[DFT (PBEsol)] ordered Ta₁.₅Nb₁.₅C₂ (space group P3m1, No. 156): electronic density of states near the Fermi level (within about 0.4 eV) = 0.345 states/eV per atom
[DFT (PBEsol)] VCoNiSi3 (space group R3m), +3.6% uniaxial strain along [0001], other dimensions held: electronic density of states near the Fermi level (within about 0.4 eV) = 0.540 states/eV per atom, ΔE vs. the undeformed cell = 16.18 meV atom⁻¹, uniaxial stress (+ tensile, − compressive) = 10.60 GPa